Calculated properties

Within r2SCAN+rVV10, a pseudomorphic Au overlayer on Os(0001) (2 ML) is found to have an electronic work function (EWF) of 5.39 eV, a minimum first-layer–substrate Os distance of 2.90 angstrom, a Bader partial charge per atom in the first layer of -0.07 e, an unsigned Hirshfeld spin moment per atom in the outermost layer of 0.00 μB and a d-band center (ε_d) of the topmost layer relative to E_F of -3.85 eV.

Within HSE06 on r2SCAN geometries, an O atom (bonded to 1 In, 1 Ga and 2 Zn; 2.91 Å from the defect) at an O vacancy (charge 0; the missing O was bonded to 1 In, 1 Ga and 1 Zn; nearest metals Ga at 1.6 Å, Zn at 1.7 Å, In at 2.3 Å, In at 3.0 Å and Zn at 3.1 Å) in amorphous In-Ga-Zn-O (In:Ga:Zn = 4:2:3) (remark: such values missed their lab check; a learned potential made the glass) is found to have a C_Q(¹⁷O) of 1.29 MHz.

An O atom (bonded to 1 In and 2 Ga; 2.89 Å from the defect) at an O vacancy holding one H (charge +1; as H on metal; the missing O was bonded to 3 In and 1 Ga; nearest metals Ga at 1.8 Å, In at 2.3 Å, In at 2.4 Å, Ga at 3.2 Å and In at 3.3 Å) in amorphous In-Ga oxide (In:Ga = 1:1) was studied in LAK on r2SCAN geometries (remark: such values missed their lab check; a learned potential made the glass), where its C_Q(¹⁷O) equals 3.32 MHz.

an undercoordinated Si atom (two bonds to O, one to Si, one dangling) near the boundary between SiO₂ and the (110) surface of Si₀.₇₅Ge₀.₂₅ strained to a Si substrate (1.4 Å into the amorphous SiO2 from interface 1, total charge 0, reaction: Si• + H2O → Si-OH + H) was studied in LC-ωPBE (remark: one path at one site in one model; the released atom ends up bonded, not free; an end point may not be fully relaxed; not checked against measurements), where its E_FS − E(DB⁰) − E(H₂O, gas) equals -0.61 eV.